DFT results

Calculations on the transition state of the gas-phase reaction Al(CH3CH(CH3)O)(CH3)2 + SiH(OSiH3)3 → AlH(CH3CH(CH3)O)(CH3) + Si(CH3)(OSiH3)3 (singlet path; second reactant: a molecular model of a hydride; surface modeled: silica) with ωB97X-D3(BJ) yield a magnitude of the imaginary frequency of 111 cm-1, a Al-Si distance (additional bond between the two reactants) of 2.63 Å, a Al-Si Mayer bond order (additional bond between the two reactants) of 0.30 and a total Hirshfeld charge on the first reactant's atoms of 0.17 e. With r2SCAN+rVV10, we obtain for H2 adsorbed on a full inhibitor layer of aniline (bound by aniline + OH* → C6H6N* + H2O; 2.3 per nm²) on hydroxylated monoclinic ZrO2(-111), with 4.5 bridging OH per nm² (1.33 nm² cell) a shortest distance from the molecule's H to the surface's H of 2.31 Å and a net Bader charge of the adsorbed molecule of 0.00 e. With DFT-HSE06, we obtain for the point defect Ag_Cd in greenockite (CdS) a distance from the Ag atom to its nearest neighbour, S (charge -1) of 2.55 Å and a displacement of the Ag atom from the lattice site (charge -1) of 0.04 Å. Calculations on Ru (P63/mmc) (in tension along [10-11], other stresses relaxed) with DFT-r2SCAN yield a strain energy (at 10.6% tensile strain) of 168.9 meV/atom, a strain energy (at 11.2% tensile strain) of 182.5 meV/atom and a strain energy (at 12.5% tensile strain) of 180.4 meV/atom. Calculations on an O atom (bonded to 2 In and 2 Zn; 2.79 Å from the defect) at interstitial H (charge -1; as H on metal; nearest metals Zn at 1.9 Å, In at 2.0 Å, In at 2.2 Å, Zn at 3.2 Å and Ga at 3.3 Å) in In-Ga-Zn oxide (amorphous, 5:1:6 metal atomic ratio) with DFT-r2SCAN (remark: such values missed their lab check; a learned potential made the glass; usually not the lowest form at this charge) yield a quadrupole coupling C_Q of ¹⁷O of 2.42 MHz and a field-gradient asymmetry η of 0.77. Calculations on an isolated Na⁰–Cd⁰ atom pair (lowest-lying state found, unrestricted orbitals) with scalar-relativistic LDA (remark: unlike r2SCAN's) yield a net number of unpaired spins (1 Å apart) of 1. With DFT-r2SCAN, we obtain for MoP (P-6m2) (WC-type structure, in tension along [2-1-10], other stresses relaxed) a transverse strain (along [0001], at 15% tensile strain) of -3.6 %, a transverse strain (along [0001], at 17.5% tensile strain) of -4.5 %, a transverse strain (along [0001], at 20% tensile strain) of -5.3 %, a transverse strain (along [0001], at 22.5% tensile strain) of -6.1 % and a transverse strain (along [0001], at 25% tensile strain) of -6.2 %. Calculations on the point defect v_O in C-type Y2O3 (charge 0, atom: Y with 5 O at 2.22 to 2.35 Å, 2.3 Å from the defect) with PBEsol ΔSCF on r2SCAN geometries (remark: such values missed their lab check, which had only other elements) yield a core-level Y 3d binding-energy shift (relative to the same site in the perfect crystal) of -0.53 eV and a core-level Y 3d binding-energy shift (relative to the mean over Y's sites in the perfect crystal) of -0.55 eV. Calculations on the NiSi(010) slab with one As atom substituted at the Ni site 5.0 Å below its Ni/Si-terminated surface (b < a < c setting) with BEEF-vdW on rescaled rev-vdW-DF2 geometries (remark: the same calculation in rev-vdW-DF2 missed its lab check on pure metals) yield a substitution energy (As taken from gaseous AsH3 minus 3/2 H2, Ni returned to ferromagnetic solid Ni) of 2.75 eV. Calculations on the gas-phase dissociative ionization e⁻ + SiH2(NMe2) → SiH(NMe2) + H⁺ + 2 e⁻ with ωB97M-V//ωB97X-D3(BJ) (remark: not checked against measurements) yield a thermochemical threshold energy at 0 K of 15.49 eV. Calculations on AlMe3 adsorbed on 4H-SiC(0001), with one OH on each top Si atom (coverage 1.02 per nm², intact) with rev-vdW-DF2//r2SCAN+rVV10 (remark: not checked against measurements; an idealized termination) yield an adsorption energy (against half a free Al2Me6 molecule) of -0.20 eV. With scalar-relativistic PBE0, we obtain for an isolated Ru⁰–I⁰ atom pair (lowest-energy state found, with respect to the isolated atoms) (remark: not checked against measurements) an interaction energy (0.35 Å apart) of 8833.5 eV, an interaction energy (0.4 Å apart) of 6094.4 eV, an interaction energy (0.45 Å apart) of 4402.8 eV, an interaction energy (0.5 Å apart) of 3276.9 eV, an interaction energy (0.6 Å apart) of 1871.0 eV and an interaction energy (0.7 Å apart) of 1079.0 eV.